When MgV4O10 (space group Amm2) (start: HSE06) is calculated with DFT (HSE06), the bandgap of the HSE06 calculation used as input to G0W0 is 1.89 eV.
When hexagonal FeInO3 is calculated with DFT (HSE06), the bandgap of the HSE06 calculation used as input to G0W0 is 3.06 eV.
When MnVO4 (space group Imma) is calculated with DFT (HSE06), the bandgap of the HSE06 calculation used as input to G0W0 is 2.79 eV.
We ran DFT (HSE06) on As1 Ni1 O3 (space group P1, triclinic) and found that its bandgap of the HSE06 calculation used as input to G0W0 is 4.19 eV.
We ran DFT (HSE06) on Ca2 O8 V3 (space group C2/m, monoclinic) and found that its bandgap of the HSE06 calculation used as input to G0W0 is 2.47 eV.
We ran DFT (HSE06) on Ti2O3 (space group C2/c) and found that its bandgap of the HSE06 calculation used as input to G0W0 is 1.71 eV.
We ran DFT (HSE06) on Mg4 O5 V1 (space group I4/mmm, tetragonal) (start: HSE06) and found that its bandgap of the HSE06 calculation used as input to G0W0 is 2.54 eV.
When sodium iron trifluoride (NaFeF3) (space group Cmcm, orthorhombic) (start: HSE06) is calculated with DFT (HSE06), the bandgap of the HSE06 calculation used as input to G0W0 is 3.77 eV.
We ran DFT (HSE06) on O4 Ti1 V2 (space group Fd-3m, cubic) and found that its bandgap of the HSE06 calculation used as input to G0W0 is 2.08 eV.
When Cr1 Fe1 Mg1 O4 (space group Imma, orthorhombic) is calculated with DFT (HSE06), the bandgap of the HSE06 calculation used as input to G0W0 is 2.73 eV.
When Al1 Cr1 Fe1 O4 (space group Imma, orthorhombic) is calculated with DFT (HSE06), the bandgap of the HSE06 calculation used as input to G0W0 is 2.96 eV.
When Cu1 Fe1 O3 (space group R-3, rhombohedral) is calculated with DFT (HSE06), the bandgap of the HSE06 calculation used as input to G0W0 is 1.71 eV.
We ran DFT (HSE06) on double perovskite Ba2NiMoO6 and found that its bandgap of the HSE06 calculation used as input to G0W0 is 3.66 eV.
We ran DFT (HSE06) on V2O3 (space group C2/c) and found that its bandgap of the HSE06 calculation used as input to G0W0 is 2.15 eV.
When O4 Pt1 V1 (space group Cmmm, orthorhombic) (start: HSE06) is calculated with DFT (HSE06), the bandgap of the HSE06 calculation used as input to G0W0 is 1.31 eV.